Computed values

With r2SCAN+rVV10, we obtain for a stack of α-In2Se3-type In2S3 (fourfold side up), α-In2Se3-type In2S3 (fourfold side down) and α-In2Se3-type In2S3 (fourfold side down) (bottom to top) in AcBbA BaAcB AbBcA stacking (stacking sequence read from the bottom up, capital letters denote anions) (remark: not checked against measurements; rough, as the gap is nearly or fully closed) a calculated band gap of 0.04 eV. With DFT-r2SCAN, we obtain for AuCu3-type ScIn3 (#221) (r2SCAN-optimized geometry) a ballistic conductance per area (across the (001) plane) of 0.679 ×10¹⁵ S/m², a ballistic conductance per area (across the (110) plane) of 0.674 ×10¹⁵ S/m² and a ballistic conductance per area (across the (111) plane) of 0.662 ×10¹⁵ S/m².